5-layer stack of WSe2 in AbA BcB CbC BcB CbC stacking, stacking listed bottom to top, anions in uppercase | rev-vdW-DF2 with spin-orbit coupling (remark: not checked against measurements) | conduction band edge Ec at 0.56 of the Γ–K distance from the zone center, relative to the vacuum level on the upper side: -4.100 eV | layer 1 contribution to the CBM (layers counted from the bottom): 21 % | layer 2 contribution to the CBM (layers counted from the bottom): 32 % | layer 3 contribution to the CBM (layers counted from the bottom): 19 % | layer 4 contribution to the CBM (layers counted from the bottom): 23 % | layer 5 contribution to the CBM (layers counted from the bottom): 5 %
5-layer stack of MoS2 in AbA BcB CaC BcB CaC stacking, stacking listed bottom to top, anions in uppercase | r²SCAN+rVV10 (remark: not checked against measurements) | energy of the conduction band bottom at K with the top-side vacuum level set to zero: -4.494 eV | layer 1 contribution to the CBM (layers counted from the bottom): 100 % | layer 2 contribution to the CBM (layers counted from the bottom): 0.00 % | layer 3 contribution to the CBM (layers counted from the bottom): 0.00 % | layer 4 contribution to the CBM (layers counted from the bottom): 0.00 % | layer 5 contribution to the CBM (layers counted from the bottom): 0.00 %
a 5-layer stack of GaSe in AbbA BccB AbbA BccB AbbA stacking, sites lettered from the bottom, anions in capitals | rev-vdW-DF2 with spin-orbit coupling (remark: not checked against measurements) | energy of the conduction band bottom at the zone centre with the top-side vacuum level set to zero: -4.412 eV | layer 1 contribution to the CBM (layers counted from the bottom): 16 % | layer 2 contribution to the CBM (layers counted from the bottom): 22 % | layer 3 contribution to the CBM (layers counted from the bottom): 25 % | layer 4 contribution to the CBM (layers counted from the bottom): 22 % | layer 5 contribution to the CBM (layers counted from the bottom): 16 %
a 5-layer stack of WS2 in AbA BaB AbA BaB AbA stacking, sites lettered from the bottom, anions in capitals | HSE06 on r²SCAN+rVV10 geometries (remark: not checked against measurements) | conduction band edge Ec at 0.53 of the Γ–K distance from the zone center, relative to the vacuum level on the upper side: -3.852 eV | layer 1 contribution to the CBM (layers counted from the bottom): 9 % | layer 2 contribution to the CBM (layers counted from the bottom): 25 % | layer 3 contribution to the CBM (layers counted from the bottom): 33 % | layer 4 contribution to the CBM (layers counted from the bottom): 25 % | layer 5 contribution to the CBM (layers counted from the bottom): 9 %